Computed values

Formula  Space group  Functional  Remark  ΔH_mix relative to InAu2Sb (R3m) and InAu2Bi (R3m) [meV/atom]
In3Au6BiSb2  Cm  BLYP  doubtful: it includes the strain energy of another functional's geometry  0.531